Computed values

When the reaction N-H* + MgCp2 → N-Mg(C5H5)* + CpH (first ligand exchange) on SiO<sub>2</sub>(101) (α-cristobalite, 4.9 NH<sub>2</sub>/nm²) (1.63 nm² supercell) is calculated with transition-state theory on r2SCAN+rVV10 (remark: this method missed its lab check on barriers; the surface is metastable, as it has a lower form), the lg(k/s⁻¹) for passage over the barrier from the adsorbed state at 100 °C is 2.6, the lg(k/s⁻¹) for passage over the barrier from the adsorbed state at 200 °C is 4.8, the lg(k/s⁻¹) for passage over the barrier from the adsorbed state at 300 °C is 6.2 and the lg(k/s⁻¹) for passage over the barrier from the adsorbed state at 400 °C is 7.2.